Q: What does DFT-PBEsol give for F substituting for O (site 11 of 14) in La2Si2O7 (P1) (1 in 28) (remark: doubtful)?
A: The substitution energy is 2.3 eV.

Q: What does DFT-r2SCAN give for In-site Hg in In2AlN2As (Imm2) (substituted fraction x = 1/10)?
A: The substitution energy is 2.1 eV.

Task: estimate the mBEEF result for Cu-site Pt in stannite-type Cu2CdGeTe4 (substituted fraction x = 1/8) (remark: doubtful: it includes the strain energy of another functional's geometry).
Answer: substitution energy 0.4 eV

Task: estimate the DFT-PBEsol result for Na substituting for Ca in CaCl2 (P42/mnm) (1 in 8).
Answer: substitution energy 4.8 eV

Q: What does DFT-PBEsol give for Al-site Sc (site 3 of 4) in GaAl2N2P (P1) (substituted fraction x = 1/8)?
A: The substitution energy is -1.4 eV.

Q: What does r2SCAN+rVV10 give for Co substituting for Ti in alpha-Ti (P63/mmc) (1 in 36)?
A: The substitution energy is 0.8 eV.

Task: estimate the PET-OMat-S (machine-learned potential) result for Te substituting for Se (site 3 of 4) in NbSn4S6Se4 (P3m1) (1 in 12) (remark: doubtful: it includes the strain energy of another functional's geometry).
Answer: substitution energy 0.7 eV

Task: estimate the DFT-r2SCAN result for Cu-site B in BaCu2O2 (I41/amd) (substituted fraction x = 1/12).
Answer: substitution energy -0.6 eV

Task: estimate the DFT-PBEsol result for Fe substituting for Co in Y2Ru3CoSi4 (P-4m2) (1 in 4).
Answer: substitution energy 0.4 eV

Q: What does DFT (LDA) give for Se-site Cl in a sheet of PtTa2S4Se2 (substituted fraction x = 1/10) (remark: doubtful: it includes the strain energy of another functional's geometry)?
A: The substitution energy is -0.7 eV.

Q: What does DFT-PBEsol give for Hf-site Zr in HfIrCuAl (F-43m) (substituted fraction x = 1/8)?
A: The substitution energy is 0.1 eV.

Task: estimate the DFT-PBEsol result for Ag substituting for Mg (4-fold site) in Mg3BN3 (P4/mmm) (1 in 24).
Answer: substitution energy 3.3 eV